Computed values

hydroxylated monoclinic HfO$_{2}$ (001) slab, 7.6 bridging OH per nm², 0.9 OH per nm² replaced by F (1.05 nm² cell) was studied in HSE06//r2SCAN+rVV10, where its E$_{HOMO}$ of the slab's top half (vs. vacuum level) equals -7.99 eV and its lowest unoccupied eigenvalue of the upper half of the slab, aligned to the vacuum level equals -2.01 eV.
OH-terminated amorphous Al$_{2}$O$_{3}$ (restructured, HCl uptake of 3.6 molecules nm⁻²) (1.11 nm² cell) was studied in r2SCAN+rVV10 (remark: a rebuilt layer, which a real surface needn't reach; one patch of a glass that a learned potential made), where its E$_{HOMO}$ of the slab's top half (vs. vacuum level) equals -8.04 eV and its lowest unoccupied eigenvalue of the upper half of the slab, aligned to the vacuum level equals -2.57 eV.
Within r2SCAN+rVV10, initially bare MgO(100), after adsorbing 11.4 HBr per nm² (1.41 nm² cell) (remark: a rebuilt layer, which a real surface needn't reach) is found to have an E$_{HOMO}$ of the slab's top half (vs. vacuum level) of -7.25 eV and a lowest unoccupied eigenvalue of the upper half of the slab, aligned to the vacuum level of -2.90 eV.
Within HSE06//r2SCAN+rVV10, HF-adsorbed β-Si$_{3}$N$_{4}$(0001) (4.0 HF per nm², starting termination 6.0 F and 6.0 NH per nm²) (1.50 nm² cell) (remark: a rebuilt layer, which a real surface needn't reach) is found to have an E$_{HOMO}$ of the slab's top half (vs. vacuum level) of -7.14 eV and a lowest unoccupied eigenvalue of the upper half of the slab, aligned to the vacuum level of -1.19 eV.
Within HSE06//r2SCAN+rVV10, HBr-covered rutile TiO$_{2}$(110) (2.6 HBr/nm², initially bare) (1.15 nm² cell) (remark: sensitive to the slab's thickness) is found to have an E$_{HOMO}$ of the slab's top half (vs. vacuum level) of -7.67 eV and a lowest unoccupied eigenvalue of the upper half of the slab, aligned to the vacuum level of -5.18 eV.
initially bare AlN(10-10), after replacing 2.2 N per nm² by 3 Br each (0.93 nm² cell) was studied in r2SCAN+rVV10, where its E$_{HOMO}$ of the slab's top half (vs. vacuum level) equals -6.70 eV and its lowest unoccupied eigenvalue of the upper half of the slab, aligned to the vacuum level equals -2.98 eV.
Within HSE06//r2SCAN+rVV10, a rearranged, otherwise clean β-Ga$_{2}$O$_{3}$(010) slab with HBr adsorbed at an areal density of 2.9 nm⁻² (1.37 nm² cell) is found to have an E$_{HOMO}$ of the slab's top half (vs. vacuum level) of -7.97 eV and a lowest unoccupied eigenvalue of the upper half of the slab, aligned to the vacuum level of -3.83 eV.
Within HSE06//r2SCAN+rVV10, GaN(0001), with OH on three in four of the top Ga atoms and H2O on the rest, after adsorbing 3.8 HCl per nm² (1.05 nm² cell) (remark: a rebuilt layer, which a real surface needn't reach; the polar slab has an unscreened field; the starting surface has a lower form) is found to have an E$_{HOMO}$ of the slab's top half (vs. vacuum level) of -8.53 eV and a lowest unoccupied eigenvalue of the upper half of the slab, aligned to the vacuum level of -4.44 eV.
the hydroxylated (111) surface of bixbyite Y$_{2}$O$_{3}$ with 3.1 bridging OH groups per nm², following adsorption of 2.1 HF per nm² (1.94 nm² cell) was studied in r2SCAN+rVV10, where its E$_{HOMO}$ of the slab's top half (vs. vacuum level) equals -4.94 eV and its lowest unoccupied eigenvalue of the upper half of the slab, aligned to the vacuum level equals -0.93 eV.